{"formula": "BaCaTi2O6", "sg": "#123", "case": "uniaxial ε_[110] = +1.6%, ε⊥ = 0", "xc": "DFT-PBE", "electron effective mass [m0]": 0.61}
{"formula": "Cd2ZnS3", "sg": "C2", "case": "-1% biaxial strain in the (001) plane", "xc": "DFT-PBE", "electron effective mass [m0]": 0.14}
{"formula": "Ge2SSe", "sg": "#11", "case": "[100], [010] shear strain component = +4.5%", "xc": "GLLB-SC", "electron effective mass [m0]": 0.26}
{"formula": "HfSeTe", "case": "isolated sheet", "xc": "DFT-PBE", "remark": "doubtful: the gap is so narrow that the bands may be inverted", "electron effective mass [m0]": 0.37}